Simulation summary

A-La2O3, Ge-on-La substitution (Ge(La)), charge -2, spin 1/2, about C1 symmetry, nucleus: La with 7 O at 2.33 to 3.15 Å, 3.71 Å from the atom with the most spin / DD-PBE0 on HSE06 geometries (remark: this charge is never the stable one; the isotropic part lacks core polarization) / isotropic hyperfine constant a_iso of ¹³⁹La 14.2 MHz / anisotropic ¹³⁹La hyperfine coupling constant b (A∥ = a + 2b) 3.84 MHz